Computed values

## amorphous Si$_{3}$N$_{4}$ with NH$_{2}$ and NH surface densities of 4.3 and 4.3 nm⁻², respectively, N atom (bonded to 2 H and N; donating an H bond to N) of intact adsorbed N2H4, adsorption density 0.86 nm⁻²
r2SCAN ΔSCF on r2SCAN+rVV10 geometries results
remark: its lab check passed, but had no case like this; one small patch, and a learned potential made the glass; the surface is metastable, as it has a lower form
N 1s binding energy (referenced to the vacuum level of the adsorbate-free surface, calibrated to one measured line): 404.48 eV
N 1s binding energy shift relative to the substrate peak: 3.46 eV
initial-state component of the N 1s binding energy shift with respect to the substrate line: 2.25 eV
final-state relaxation term in BE(N 1s) − BE(substrate N 1s): 1.21 eV

## α-cristobalite SiO$_{2}$(101) surface with 4.9 single silanol groups per nm², N atom (in C6H20HfLaN3O2; bonded to 2 C and Hf; one of 2 alike) of the adsorbed product of the step La-O-H* + Hf(NMe2)4 → La-O-Hf(NMe2)3* + HNMe2 (earlier: LaCp3 binds at O-H and loses Cp as CpH, then H2O replaces the grafted group's Cp with OH, releasing CpH (twice)), adsorption density 0.61 nm⁻²
r2SCAN ΔSCF on r2SCAN+rVV10 geometries results
remark: its lab check passed, but had no case like this; the product may have lower forms; less sure, as electrons probably drifted into a level that the hole pulls down
N 1s binding energy (referenced to the vacuum level of the adsorbate-free surface, calibrated to one measured line): 403.21 eV

## pristine iridium (111) substrate, N atom (bonded to N, and to Ir of the surface) of intact adsorbed N2, adsorption density 0.98 nm⁻²
r2SCAN ΔSCF on r2SCAN+rVV10 geometries results
N 1s XPS peak position on a Fermi-referenced binding-energy scale calibrated with one measured line: 400.66 eV

## amorphous HfO$_{2}$/amorphous SiO$_{2}$ stack sandwiched between TiN(001) electrodes with 1.7 additional oxygen atoms/nm², N atom (bonded to 1 Ti at 1.91 Å and 2 Hf at 1.96 to 2.07 Å; 0.1 Å from the defect's centre; 2.0 Å into the amorphous HfO2 from the electrode's outer plane) at an O vacancy (2.1 Å into the amorphous HfO2 from the electrode's outer plane) in a stack
LAK ΔSCF on r2SCAN geometries results
remark: atoms' shifts narrowly missed their lab check; one small model of the interface; includes a wider rearrangement of the stack; atoms move off their sites
Fermi-level-referenced N 1s binding energy (calibrated with one measured line): 395.69 eV
N 1s XPS peak shift on the binding-energy scale, measured from the mean position inside the defect-free electrode: -1.42 eV

## OH-terminated amorphous HfO$_{2}$ (6.7 OH nm⁻²), N atom (in C8H25N4Sn; bonded to H, 2 C and Sn; donating an H bond to O) of reacted Sn(NMe2)4 (turned into C8H25N4Sn (with H from the slab, on Hf and O)), adsorption density 0.84 nm⁻²
r2SCAN ΔSCF on r2SCAN+rVV10 geometries results
remark: its lab check passed, but had no case like this; one small patch, and a learned potential made the glass; other products may be lower
N 1s binding energy (referenced to the vacuum level of the adsorbate-free surface, calibrated to one measured line): 404.44 eV

## amorphous HfO$_{2}$ capacitor with TiN(001) electrodes, N atom (bonded to 6 Ti at 1.97 to 2.46 Å; 2.1 Å from the defect's centre; 4.0 Å into the electrode from the electrode's outer plane) at interstitial O (3.2 Å into the electrode from the electrode's outer plane) in a stack
PBEsol ΔSCF on r2SCAN geometries results
remark: atoms' shifts narrowly missed their lab check; one small model of the interface; the stack has a lower, rebuilt form
Fermi-level-referenced N 1s binding energy (calibrated with one measured line): 396.66 eV
N 1s XPS peak shift on the binding-energy scale, measured from the mean position inside the defect-free electrode: -0.70 eV
initial-state component of the N 1s binding-energy shift, referenced to the average peak position inside the electrode in the defect-free structure: -0.44 eV
core-hole relaxation part of the N 1s chemical shift with respect to the average line inside the electrode in the pristine structure: -0.26 eV

## bare TiN (100) substrate, surface N atom (bonded to 5 Ti, and to Al of the adsorbate; 0.1 Å above the adsorbate-free surface's top heavy atom) beside intact adsorbed AlMe3, adsorption density 0.86 nm⁻²
RPBE ΔSCF on r2SCAN+rVV10 geometries results
remark: its lab check passed, but had no case like this
N 1s XPS peak position on a Fermi-referenced binding-energy scale calibrated with one measured line: 397.13 eV
N 1s binding energy shift relative to the substrate peak: -0.09 eV

## SiO$_{2}$/4H-SiC(11-20) structure after nitridation, N atom (bonded to 3 Si at 1.74 to 1.76 Å; 0.9 Å into the 4H-SiC from the interface) in a stack
PBEsol ΔSCF on HSE06 geometries results
remark: atoms' shifts narrowly missed their lab check; one small model of the interface
N 1s binding energy relative to the 4H-SiC valence band maximum, calibrated to one measured line: 396.75 eV

## Si(100)-(2×1) slab with one NH$_{2}$ at the same end of every dimer in a row and one H at the opposite end, surface N atom (bonded to H and Si, and to Mo of the adsorbate; donating an H bond to N; 0.1 Å below the adsorbate-free surface's top heavy atom) beside the adsorbed product of the step N-H* + MoO2Cl2 → N-MoO2Cl* + HCl, adsorption density 0.85 nm⁻²
PBEsol ΔSCF on r2SCAN+rVV10 geometries results
remark: its lab check passed, but had no case like this; the product may have lower forms
N 1s binding energy (referenced to the vacuum level of the adsorbate-free surface, calibrated to one measured line): 402.32 eV

## hydroxylated (0001) surface of α-Al$_{2}$O$_{3}$ with a bridging OH density of 15.3 nm⁻², N atom (in a molecule with no bond to the surface; bonded to 2 H and C; accepting an H bond from O) of intact adsorbed aniline, adsorption density 0.73 nm⁻²
HSE06 ΔSCF on r2SCAN+rVV10 geometries results
N 1s binding energy (referenced to the vacuum level of the adsorbate-free surface, calibrated to one measured line): 404.77 eV

## gaseous bis(dimethylamino)dimethylsilane (SiMe2(NMe2)2), N atom (bonded to 2 C and Si; one of 2 alike), isolated, in vacuum
r2SCAN ΔSCF on r2SCAN+rVV10 geometries results
N 1s CEBE (vs. vacuum, calibrated to one measured line): 403.65 eV
ΔBE(N 1s) vs. gas-phase NH$_{3}$ (reference N bonded to 3 H): -1.87 eV
initial-state contribution to the N 1s core-level shift relative to N bonded to 3 H in gas-phase NH$_{3}$: -0.19 eV
final-state contribution to the N 1s core-level shift relative to N bonded to 3 H in gas-phase NH$_{3}$: -1.68 eV

## Ru(0001) slab with H adatoms in threefold fcc sites at full monolayer coverage, N atom (in C6H19N2Si, which has no bond to the surface; bonded to H, 2 C and Si) of reacted SiMe2(NMe2)2 (turned into C6H19N2Si (with H from the slab, with no bond to the surface)), adsorption density 0.99 nm⁻²
PBEsol ΔSCF on r2SCAN+rVV10 geometries results
remark: its lab check passed, but had no case like this; other products may be lower; the hole is probably overscreened in this small cell; a charge-transfer final state, so the main line may lie higher
N 1s XPS peak position on a Fermi-referenced binding-energy scale calibrated with one measured line: 401.81 eV

## clean (001) face of TiSi$_{2}$ in the C54 structure, N atom (bonded to C and N, and to Ti of the surface) of intact adsorbed benzotriazole, adsorption density 0.64 nm⁻²
r2SCAN ΔSCF on r2SCAN+rVV10 geometries results
remark: its lab check passed, but had no case like this; the thin slab distorts; the surface is metastable, as it has a lower form
N 1s XPS peak position on a Fermi-referenced binding-energy scale calibrated with one measured line: 399.03 eV

## O(2×1)/Mo(110) with threefold-hollow adsorption at θ_O = 0.5, N atom (bonded to 2 C and Hf) of intact adsorbed HfCp(NMe2)3, adsorption density 0.89 nm⁻²
PBEsol ΔSCF on r2SCAN+rVV10 geometries results
remark: its lab check passed, but had no case like this; at best metastable, as a reacted form is lower; the hole is probably overscreened in this small cell
N 1s XPS peak position on a Fermi-referenced binding-energy scale calibrated with one measured line: 398.01 eV

## Si-terminated bare CoSi$_{2}$(111) surface (outermost trilayer Si-Co-Si), N atom (bonded to 2 C and Ti, and to Si of the surface; one of 3 alike) of intact adsorbed Ti(NMe2)4, adsorption density 0.91 nm⁻²
r2SCAN ΔSCF on r2SCAN+rVV10 geometries results
remark: its lab check passed, but had no case like this
N 1s XPS peak position on a Fermi-referenced binding-energy scale calibrated with one measured line: 398.87 eV

## gaseous bis(dimethylamino)silane (SiH2(NMe2)2), N atom (bonded to 2 C and Si; one of 2 alike), isolated, in vacuum
r2SCAN ΔSCF on r2SCAN+rVV10 geometries results
N 1s CEBE (vs. vacuum, calibrated to one measured line): 403.99 eV
ΔBE(N 1s) vs. gas-phase NH$_{3}$ (reference N bonded to 3 H): -1.53 eV
initial-state contribution to the N 1s core-level shift relative to N bonded to 3 H in gas-phase NH$_{3}$: 0.11 eV
final-state contribution to the N 1s core-level shift relative to N bonded to 3 H in gas-phase NH$_{3}$: -1.64 eV

## HfO$_{2}$ on InGaZn$_{4}$O$_{7}$ (both amorphous), added N atom (bonded to 1 Ga at 1.90 Å and 3 Zn at 1.92 to 2.04 Å; 1.5 Å into the amorphous InGaZn4O7 from the interface) at an O vacancy with 2 N in place of 2 O beside it (charge 0; 1.1 Å into the amorphous InGaZn4O7 from the interface) in a stack
HSE06 ΔSCF results
remark: atoms' shifts narrowly missed their lab check; one small model of the interface; includes a wider rearrangement of the stack
N 1s photoelectron binding energy E$_{b}$ (from the a-InGaZn$_{4}$O$_{7}$ valence-band top, scale anchored to one experimental line): 393.92 eV

## pristine tungsten (110) substrate, N atom (bonded to 4 W of the surface) of adsorbed atomic N, adsorption density 0.88 nm⁻²
PBEsol ΔSCF on r2SCAN+rVV10 geometries results
remark: its lab check passed, but had no case like this
N 1s XPS peak position on a Fermi-referenced binding-energy scale calibrated with one measured line: 396.99 eV

## amorphous HfO$_{2}$ capacitor with TaN(001) electrodes, N atom (bonded to 5 Ta at 2.20 to 2.24 Å; in the electrode's outer plane) in a stack
r2SCAN ΔSCF results
remark: atoms' shifts narrowly missed their lab check; one small model of the interface
Fermi-level-referenced N 1s binding energy (calibrated with one measured line): 397.39 eV
ΔBE (N 1s, vs. electrode-interior mean): -0.49 eV

## bare AlN (10-10) substrate, surface N atom (bonded to H and 3 Al; level with the adsorbate-free surface's top heavy atom) beside reacted MeOH (split into CH3O (on Al) and H (on N)), adsorption density 1.08 nm⁻²
HSE06 ΔSCF on r2SCAN+rVV10 geometries results
remark: its lab check passed, but had no case like this; other products may be lower
N 1s binding energy (referenced to the vacuum level of the adsorbate-free surface, calibrated to one measured line): 402.17 eV
N 1s binding energy shift relative to the substrate peak: 1.05 eV

## gaseous (tert-butylimido)tris(dimethylamido)tantalum (Ta(NtBu)(NMe2)3), N atom (bonded to C and Ta), isolated, in vacuum
RPBE ΔSCF on r2SCAN+rVV10 geometries results
remark: its lab check passed, but lacked some of these elements
N 1s CEBE (vs. vacuum, calibrated to one measured line): 401.62 eV
ΔBE(N 1s) vs. gas-phase NH$_{3}$ (reference N bonded to 3 H): -3.90 eV

## hydroxylated anatase TiO2(001), with 4.7 terminal OH per nm², N atom (in C8H25HfN4; bonded to 2 C and Hf, and to Ti of the surface) of reacted Hf(NMe2)4 (turned into C8H25HfN4 (with H from the slab, on O and Ti)), coverage 0.78 per nm²
PBEsol ΔSCF on r2SCAN+rVV10 geometries results
remark: its lab check passed, but had no case like this; the real surface's full reconstruction is left out; other products may be lower
N 1s binding energy (referenced to the vacuum level of the adsorbate-free surface, calibrated to one measured line): 403.29 eV